## gaseous SOBr⁺, singlet, cation of: bromooxosulfur
ωB97X-D3(BJ) results
S-O distance: 1.416 Å
S-Br distance: 2.077 Å
Br-S-O angle: 113 degrees